Computed values

compound, symmetry, system, theory, result
Sc2YN, R-3m, -, DFT-HSE06, lowest optical phonon at the zone centre (negative if imaginary) 43.69 cm⁻¹
KRhTe2, R-3m, -, DFT-r2SCAN, lowest optical phonon at the zone centre (negative if imaginary) 89.09 cm⁻¹
LiAuCa, Imm2, cell parameters taken from CaAuAg, PET-OMAD-S (machine-learned potential), lowest optical phonon at the zone centre (negative if imaginary) 49.55 cm⁻¹
SnSrNa2Br6, R3, -, DFT-HSE06, lowest optical phonon at the zone centre (negative if imaginary) 46.98 cm⁻¹
NbSn2Te2, I4/mmm, -, rVV10, lowest optical phonon at the zone centre (negative if imaginary) 56.11 cm⁻¹
MgCd2S3, P6_3mc, -, DFT-r2SCAN, lowest optical phonon at the zone centre (negative if imaginary) 28.00 cm⁻¹
N, C222_1, P = 1 GPa, r2SCAN+D3(BJ), lowest optical phonon at the zone centre (negative if imaginary) 59.50 cm⁻¹
Be4SeTe3, P-4m2, at 6 GPa, DFT-r2SCAN, lowest optical phonon at the zone centre (negative if imaginary) 81.26 cm⁻¹; mean lattice thermal conductivity at 300 K 59.04 W/(m K); lattice thermal conductivity across the c axis at 300 K 64.35 W/(m K); lattice thermal conductivity along the c axis at 300 K 48.42 W/(m K); mean lattice thermal conductivity at 300 K with a single isotope of each element 91.41 W/(m K)
TeCl3, Cm, -, r2SCAN+D3(BJ), lowest optical phonon at the zone centre (negative if imaginary) 42.95 cm⁻¹
SnAg2BaS2Se2, C2, ε_biax = -2% in the (001) plane, DFT-HSE06, lowest optical phonon at the zone centre (negative if imaginary) 39.88 cm⁻¹
Au2CuTa4, Cmmm, cell parameters taken from Ta4CuNi2, DFT-HSE06, lowest optical phonon at the zone centre (negative if imaginary) 83.86 cm⁻¹
InGa2AlSb2As2, Cm, "-3% uniaxial strain along [001], other dimensions held", SevenNet-0 (machine-learned potential), lowest optical phonon at the zone centre (negative if imaginary) 49.85 cm⁻¹
Ga2BiLaO6, Imm2, -, SevenNet-0+D3(BJ) (machine-learned potential), lowest optical phonon at the zone centre (negative if imaginary) -32.05 cm⁻¹
AlNi2, Cmc2_1, P = 2.5 GPa, DFT-PBEsol, lowest optical phonon at the zone centre (negative if imaginary) 83.65 cm⁻¹
ZnRhTi, C2/c, -, DFT-r2SCAN, lowest optical phonon at the zone centre (negative if imaginary) 99.00 cm⁻¹
Cd4HgSe4Te, Imm2, -, DFT-PBEsol, lowest optical phonon at the zone centre (negative if imaginary) 24.90 cm⁻¹